Computed values

Formula & System & Functional & Remark & Initial-state Ga 1s binding-energy shift (relative to its element's mean in the defect-free film) [eV] & Initial-state Ga 1s binding-energy shift (relative to the same atom without the defect) [eV] \\
\hline
amorphous InGaZnO4 & Ga atom (bonded to 4 O; 3.05 Å from the defect) at interstitial H (charge -1; as H on metal; nearest metals In at 1.8 Å, In at 2.0 Å, Ga at 3.0 Å, Ga at 3.0 Å and In at 3.1 Å) & r²SCAN & not checked against measurements; a learned potential made the glass; usually not the lowest form at this charge; includes a lasting rearrangement of the glass; without the cell's charged background, about 0.2 eV higher per unit of positive charge; with the core hole its sign may differ & 0.11 & 0.16 \\